* β-Ga2O3 in C2/m, #12, H–Fe complex (H_i–Fe_Ga), charge 0, spin 2, on the Ga site with 6 O at a mean 2.00 Å, about C1 symmetry: r2SCAN on HSE06 geometries total spin-up minus spin-down population of the Fe atoms 3.66 electrons, total spin-up minus spin-down population of the Ga atoms 0.02 electrons, total spin-up minus spin-down population of the H atoms 0.00 electrons, total spin-up minus spin-down population of the O atoms 0.32 electrons